Calculated properties

As2Sb2S3 (space group R-3m, No. 166) was studied in LDA, where its heat of formation equals -0.09 eV atom⁻¹.
Within PBEsol, KLi6BiO6 (space group R-3m) is found to have a heat of formation of -1.77 eV atom⁻¹.
PtCd5 (space group Cmmm) was studied in HSE06, where its heat of formation equals -0.18 eV atom⁻¹.
Zr2Ti3MoC6 (space group P4/mmm) was studied in r²SCAN+SOC, where its heat of formation equals -0.80 eV atom⁻¹.
Tl2Ga3P3S3 (space group Pm, No. 6) was studied in PBEsol, where its heat of formation equals -0.27 eV atom⁻¹.
Within PET-MAD-S 1.6+D3(BJ) (machine-learned potential), Mg2TaN3 (space group Cmc21) is found to have a heat of formation of -1.32 eV atom⁻¹.
KAgNaIrH6 (space group F-43m, No. 216) was studied in PBEsol, where its heat of formation equals -0.16 eV atom⁻¹.
Within r²SCAN, BaSrCa2Si2 (space group Pmn2_1, No. 31) is found to have a heat of formation of -0.54 eV atom⁻¹.
Within optB86b-vdW, HfZr2 (space group I4/mmm) is found to have a heat of formation of 0.04 eV atom⁻¹.
Pb3O4 (space group P2_1/c, No. 14) was studied in optB86b-vdW (remark: doubtful: it includes the strain energy of another functional's geometry), where its heat of formation equals -1.13 eV atom⁻¹. When Pb3O4 (P42/mbc) is measured, the formation enthalpy is -723.9 kJ/mol (298 K).
Within SevenNet-l3i5 (machine-learned potential), CaAuZn2Sn (space group I4mm, No. 107) is found to have a heat of formation of -0.42 eV atom⁻¹.
Within PBEsol, Ag2ZnSiSe4 (space group Pmn2_1, No. 31) is found to have a heat of formation of -0.34 eV atom⁻¹.
Within SevenNet-l3i5 (machine-learned potential), Y3Mg2Al (space group P4/mmm) is found to have a heat of formation of -0.24 eV atom⁻¹.
RuNi2Al3 (space group P4/mmm, No. 123) was studied in HSE06 (remark: doubtful: it includes the strain energy of another functional's geometry), where its heat of formation equals -0.82 eV atom⁻¹.
SrAuBi (space group I4_1md, No. 109) was studied in r²SCAN, where its heat of formation equals -0.76 eV atom⁻¹.
BaSrCa3Te5 (space group Cm, No. 8) was studied in AM05 (remark: doubtful: it includes the strain energy of another functional's geometry), where its heat of formation equals -1.65 eV atom⁻¹.
La2AlGa (space group Amm2, No. 38) was studied in PBEsol, where its heat of formation equals -0.46 eV atom⁻¹.
Within LDA, InAl3P3Sb (space group P3m1, No. 156) is found to have a heat of formation of -0.33 eV atom⁻¹.
Within PBEsol, Ba2Co3S5 (space group Cmmm, No. 65) (remark: not the ground state; doubtful: it relaxed to a cell whose proportions differ from the given one's by over 8%) is found to have a heat of formation of -0.83 eV atom⁻¹.
Hg5Se4Te (space group R3m) was studied in LDA (remark: doubtful: it includes the strain energy of another functional's geometry), where its heat of formation equals -0.16 eV atom⁻¹.
AuCuZn (space group P3m1, No. 156) was studied in HSE06, where its heat of formation equals -0.15 eV atom⁻¹.
TaWMo2C4 (space group P3m1, No. 156) was studied in AM05 (remark: doubtful: it includes the strain energy of another functional's geometry), where its heat of formation equals -0.21 eV atom⁻¹.
Within r²SCAN, Ti4PN2S (space group P-6m2, No. 187) is found to have a heat of formation of -1.68 eV atom⁻¹.
Sc4S3O3 (space group C2, No. 5) was studied in BLYP (remark: doubtful: it includes the strain energy of another functional's geometry), where its heat of formation equals -2.80 eV atom⁻¹.